α-plumbic oxide, Y_Pb center, 1 of 8 replaced / r2SCAN / theoretical energy separation between the highest filled and lowest empty states: 0.000 eV
orthorhombic perovskite yttrium orthoscandate, Ti_Sc center, 1 of 8 replaced / CAM-B3LYP / theoretical energy separation between the highest filled and lowest empty states: 6.184 eV / net spin magnetic moment per cell: 1 Bohr magnetons / highest spin moment of any atom: 0.754 Bohr magnetons
YCuO3 (Pnma, No. 62), Ba_Y center, 1 of 8 replaced / DD-RSH-CAM / theoretical energy separation between the highest filled and lowest empty states: 0.484 eV / net spin magnetic moment per cell: 1 Bohr magnetons / highest spin moment of any atom: 0.673 Bohr magnetons
Ga7AlAs7Sb (R3m, No. 160), Al_As^× center (site 3 of 7), 48-atom simulation cell / HSE06 / theoretical energy separation between the highest filled and lowest empty states: 0.000 eV
KCuSe (P63/mmc, No. 194), Br_Se center, 1 of 8 replaced / r²SCAN+D4 / theoretical energy separation between the highest filled and lowest empty states: 0.000 eV
CsCr5Se8 (C2/m), neutral Se vacancy (site 4 of 4), 28-atom cell / PBEsol (remark: doubtful: it relaxed to a cell whose proportions differ from the given one's by over 8%) / theoretical energy separation between the highest filled and lowest empty states: 0.000 eV
Fe3Al2Si3 (P-1, No. 2), Zn_Al center (15-fold site), 1 of 8 replaced / GAM / theoretical energy separation between the highest filled and lowest empty states: 0.000 eV
CaCuAs (P31m, No. 157), Co_Cu center, 1 of 9 replaced / HSE06 / theoretical energy separation between the highest filled and lowest empty states: 0.036 eV / net spin magnetic moment per cell: 2 Bohr magnetons / highest spin moment of any atom: 1.929 Bohr magnetons
CaAgBi (Cmc21, No. 36), V_Ag^× center, 24-atom simulation cell / LDA / theoretical energy separation between the highest filled and lowest empty states: 0.000 eV
beta-UCdO4, V_O^× center (3-fold site), 24-atom simulation cell / DD-RSH-CAM / theoretical energy separation between the highest filled and lowest empty states: 3.296 eV / net spin magnetic moment per cell: 2 Bohr magnetons / highest spin moment of any atom: 0.841 Bohr magnetons
Rb2NiCl5 (I4mm, No. 107), Sr_Rb center, 1 of 8 replaced / WC / theoretical energy separation between the highest filled and lowest empty states: 0.109 eV
InGaAs2 (I-42m, No. 121) / GAM / theoretical energy separation between the highest filled and lowest empty states: 0.000 eV
In4Al3Sb7 (Imm2, No. 44), V_In^× center (site 1 of 2), 28-atom simulation cell / PBEsol / theoretical energy separation between the highest filled and lowest empty states: 0.000 eV
HgZnC4N4Se4 (I-4), B substituting for C, 1 in 8 / DD-r²SCANH / theoretical energy separation between the highest filled and lowest empty states: 2.358 eV / net spin magnetic moment per cell: 1 Bohr magnetons / highest spin moment of any atom: 0.353 Bohr magnetons
Ba2LaRuO6 (R-3, No. 148) / PBEsol (remark: not the ground state) / theoretical energy separation between the highest filled and lowest empty states: 0.144 eV
Hf2TiInN (P4/mmm, No. 123), Mo_Ti center, 1 of 6 replaced / SOGGA / theoretical energy separation between the highest filled and lowest empty states: 0.000 eV